We ran GGA-PBEsol on (Al, W)-codoped t-ZrO2 (P42/nmc) with dopants on 6.25% and 3.12% of cation sites, respectively (σ = 0, single SQS configuration, Zr29Al2WO64) (remark: not checked against measurements; the tetragonal cell is distorted, and is tetragonal only on average) and found that its one third of the trace of the optical dielectric tensor is 5.44.
We ran r2SCAN meta-GGA on orthorhombic Pca2_1 Hf0.5Zr0.5O2 with Al and Ga on 6.25% and 6.25% of the cation sites and compensating V_O on 3.12% of the O sites (σ = 0, single SQS configuration, Hf14Zr14Al2Ga2O62) (remark: not checked against measurements; the polar phase is strongly distorted) and found that its one third of the trace of the optical dielectric tensor is 4.66.
When Hf0.5Zr0.5O2 in the tetragonal P42/nmc structure with Lu replacing 6.25% of the cations, charge-balanced by vacancies on 1.56% of the O sites (polar-phase (001) in-plane lattice, ε∥ = -2%, this phase in its lowest-energy epitaxial orientation, single quasirandom Hf15Zr15Lu2O63 supercell) is calculated with r²SCAN+rVV10 (remark: not checked against measurements), the one third of the trace of the optical dielectric tensor is 4.90.
When P42/nmc-phase ZrO2 with 6.25% Sc cation substitution, charge-compensated by vacancies on 1.56% of O sites, plus uncompensated vacancies on another 3.12% of O sites (σ = 0, single SQS configuration, Zr30Sc2O61) is calculated with r²SCAN+rVV10 (remark: not checked against measurements), the one third of the trace of the optical dielectric tensor is 5.47.
When monoclinic (P21/c) HfO2 with In on 12.5% of the cation sites and compensating vacancies on 3.12% of the O sites (stress-free, one quasi-random Hf28In4O62 cell) is calculated with DFT-LDA (remark: not checked against measurements), the one third of the trace of the optical dielectric tensor is 4.88.
We ran HSE06 hybrid DFT on orthorhombic Pca2_1 Hf0.5Zr0.5O2 with Y and Sc on 6.25% and 6.25% of the cation sites and compensating V_O on 3.12% of the O sites (σ = 0, single SQS configuration, Hf14Zr14Y2Sc2O62) (remark: not checked against measurements; the polar phase is strongly distorted) and found that its one third of the trace of the optical dielectric tensor is 4.43.
We ran DFT-LDA on tetragonal (P42/nmc) HfO2 with Lu on 12.5% of the cation sites and Ta on 12.5% of the cation sites (stress-free, one quasi-random Hf24Lu4Ta4O64 cell) (remark: not checked against measurements) and found that its one third of the trace of the optical dielectric tensor is 5.24.
When the tetragonal P42/nmc phase of ZrO2 with La (12.5% of cation sites) and Si (6.25% of cation sites), charge-balanced by vacancies on 3.12% of the O sublattice (σ = 0, single SQS configuration, Zr26La4Si2O62) is calculated with HSE06 hybrid DFT (remark: not checked against measurements; the tetragonal cell is distorted, and is tetragonal only on average), the one third of the trace of the optical dielectric tensor is 4.47.